DFT results

Task: estimate the DFT (LDA) result for PbZnAg2S2Te2 (Fmm2).
Answer: DOS within ~0.2 eV of EF 0.378 states/eV per atom

Q: What does DFT (PBEsol) give for Mn2NbZr (P4/mmm)?
A: The DOS within ~0.2 eV of EF is 0.817 states/eV per atom, the Fermi-surface average of vF is 3.656 10⁵ m/s, the spin polarization around the Fermi energy is -18.68 %, the shear modulus (VRH average) is 74.26 GPa, the E_VRH is 197.8 GPa and the C11 is 370.4 GPa.